- reaction SiF* → F* + Si* on Mo/Si-terminated tetragonal MoSi2(110): optB88-vdW//rev-vdW-DF2 (remark: the same calculation in rev-vdW-DF2 missed its lab check) activation energy from the adsorbed reactant 0.69 eV
- gas-phase dissociative ionization e⁻ + Zr(MeCp)2Me(OMe) → Zr(MeCp)2Me + OCH3⁺ (rearranged) + 2 e⁻: PBE0-D3(BJ)//ωB97X-D3(BJ) (remark: not checked against measurements) reaction threshold energy from thermochemistry at 0 K 11.50 eV
- Pt(acac)2* → Pt(acac)* + acac* on Pt(111), acac: acetylacetonate: harmonic transition-state theory on rev-vdW-DF2 (remark: this method missed its lab check on barriers; DFT didn't follow the whole path; the saddle is mainly another motion than the bond's breaking) log10 of the rate constant of the forward reaction in s⁻¹ at 200 °C 4.3, log10 of the rate constant of the forward reaction in s⁻¹ at 300 °C 6.1, log10 of the rate constant of the forward reaction in s⁻¹ at 400 °C 7.5, log10 of the reverse reaction rate per site in s⁻¹ at unit coverages and 300 °C 8.3, log10 of the reaction probability per gas-surface collision at 300 °C 0.0
- the reaction AlI* → Al* + I* on Al/Ni-terminated NiAl(110) precovered with 3.2 I per nm², 0.94 nm² cell: optB88-vdW//rev-vdW-DF2 (remark: this method puts whole depositions too far uphill) reaction energy with each species adsorbed separately 0.61 eV
- alpha-quartz silicon dioxide (No. 154), S-for-O substitution (S_{O}), charge 0, atom: Si with 3 O at 1.61 to 1.62 Å and 1 S at 2.08 Å, 2.1 Å from the defect: r2SCAN meta-GGA ground-state partial charge on silicon from Bader analysis 3.12 e, Si Bader charge variation ΔQ with respect to the perfect lattice -0.11 e
- InGaZnO₄ (amorphous, quench rate = 3 K/ps), 12 non-hydroxyl O atoms (those within 4 Å of the defect) at interstitial H (charge -1; as a hydroxyl; nearest metals Zn at 2.3 Å, Ga at 2.3 Å, In at 2.5 Å, Ga at 2.8 Å and In at 2.8 Å): r2SCAN meta-GGA (remark: not checked against measurements; a learned potential made the glass; it may ionize in a larger cell; metals trap two of the electrons, and in HSE06 such forms are almost never as stable as charge +1; without the cell's charged background, about 0.2 eV higher per unit of positive charge) mean O 1s binding energy shift in the initial-state approximation, relative to the same atoms without the defect -0.04 eV
- non-polar orthorhombic (Pbcn) HfO2 with Fe on 6.25% of the cation sites and compensating vacancies on 1.56% of the O sites, stress-free, one quasi-random Hf30Fe2O63 cell: r2SCAN+rVV10 (remark: not checked against measurements) energy difference from the polar Pca2_1 phase, E − E(Pca2_1) 65.9 meV per formula unit
- gas-phase oxidative addition Rh(MeCp) + NH3 → RhH(MeCp)(NH2): PBE0-D3(BJ)//ωB97X-D3(BJ) (remark: the same calculation in ωB97M-V missed its lab check on activation energies) transition-state enthalpy relative to the separated reactants at 298 K for the triplet pathway 3.4 kJ mol⁻¹